- cubic thallium manganese chloride, transition: Néel: r²SCAN+U fit to orders, Monte Carlo Néel temperature from energy mapping 105 K; vs expt.: TlMnCl3 (phase not stated): Néel temperature 118 K (weakly ferromagnetic at 108 K)